DFT results

Task: estimate the DFT-PBEsol result for zirconium boride (ZrB₂) (P6/mmm) (AlB₂-type phase, under pure shear stress on (101̄1) along [1̄21̄0]) (remark: the same calculation in r2SCAN missed its lab check).
Answer: ideal shear strength (ISS) taken as the first peak in true stress 47.4 GPa

Q: What does RPBE give for gallium mononitride (GaN) (P6₃mc) (wurtzite-type, sheared along [0001] on (112̄0) with the remaining stresses relaxed to zero) (remark: the same calculation in r2SCAN missed its lab check; in r2SCAN an instability sets in before the peak)?
A: The ideal shear strength (ISS) taken as the first peak in true stress is 25.3 GPa.

Q: What does DFT-PBEsol give for elemental iron (Fe) (Im3̄m) (under (001)[100] shear, all other stress components relaxed) (remark: this method missed its lab check; functionals differ widely for this metal)?
A: The ideal shear strength (ISS) taken as the first peak in true stress is 18.9 GPa and the τ_ideal/G is 0.142.

Task: estimate the DFT-PBEsol result for an ordered alloy with Ga on 1 of 2 Al sites in AlN (P63mc) (wurtzite structure, neutral AlGaN2 cell of symmetry P3m1, Ga fills whole (0001) planes, in shear on (10-10) along [-12-10], other stresses relaxed) (remark: not checked against measurements; earlier instabilities weren't tested).
Answer: ideal shear strength (ISS) taken as the first peak in true stress 18.3 GPa, shear strain (engineering) at peak stress 24.5 % and Δτ_ideal/τ_ideal(pure host) 8.9 %

Task: estimate the DFT-PBEsol result for aluminium arsenide (AlAs) (F4̄3m) (under (111)[11̄0] shear, all other stress components relaxed) (remark: the same calculation in r2SCAN missed its lab check).
Answer: ideal shear strength (ISS) taken as the first peak in true stress 5.56 GPa

Task: estimate the DFT-r2SCAN result for zinc monoxide (ZnO) (P6₃mc) (wurtzite-type, sheared along [112̄3̄] on (112̄2) with the remaining stresses relaxed to zero) (remark: this method missed its lab check).
Answer: ideal shear strength (ISS) taken as the first peak in true stress 5.69 GPa and τ_ideal/G 0.118

Task: estimate the DFT-r2SCAN result for an ordered alloy with C on 1 of 16 Si sites in elemental silicon (Si) (Fd3̄m) (electrically neutral F4̄3m cell of Si₁₅C, shear loading along [112̄] on (111), fully relaxed apart from the imposed shear) (remark: not checked against measurements; earlier instabilities weren't tested).
Answer: ideal shear strength (ISS) taken as the first peak in true stress 8.81 GPa, shear strain (engineering) at peak stress 28 % and Δτ_ideal/τ_ideal(pure host) -6.9 %

Task: estimate the RPBE result for magnesium monoxide (MgO) (Fm3̄m) (under (001)[100] shear, all other stress components relaxed) (remark: the same calculation in r2SCAN missed its lab check).
Answer: ideal shear strength (ISS) taken as the first peak in true stress 23.2 GPa

Task: estimate the RPBE result for elemental ruthenium (Ru) (P6₃/mmc) (under (101̄0)[0001] shear, all other stress components relaxed) (remark: the same calculation in r2SCAN missed its lab check).
Answer: ideal shear strength (ISS) taken as the first peak in true stress 16.9 GPa